Simulation summary

[DFT (r2SCAN)] InGa3AlSb5 (Cm), +3% uniaxial strain along [1-100]: a-axis lattice constant = 7.855 Å, unit-cell edge length b = 4.370 Å, length of lattice vector c = 18.12 Å, density ρ = 5.187 g/cc, average distance from each atom to its closest neighbor = 2.678 Å, shortest center-to-vertex distance in the In coordination polyhedron = 2.777 Å